DFT results

| Crystal | Space group | System | Method | Remark | Result |
|---|---|---|---|---|---|
| InGaZnO4 | P2/m | Zn_Ga-Mg_Zn associate, cation-ordered structure, total magnetic moment 1 μB for q = 0 and 0 μB for q = -1 | HSE | such energies were too low in their lab check | vertical emission energy for radiative capture of an electron by the defect in charge state 0 1.31 eV; vertical valence-band-to-defect transition energy, initial charge 0 1.71 eV |
| beta-Ga2O3 | C2/m | H_i-C_O associate, at the O site with 3 Ga neighbors (average distance 1.91 Å), spin moment 1 μB in the +2 charge state and 0 μB in the +1 charge state, with the +1 charge state in a metastable structure | HSE | it has rearranged away from the named sites; one charge is never the lowest (negative U); the host also self-traps holes; such energies were too low in their lab check | Eem for hole capture at q = +1 (vertical, if radiative) 0.46 eV; vertical valence-band-to-defect transition energy, initial charge +2 3.89 eV |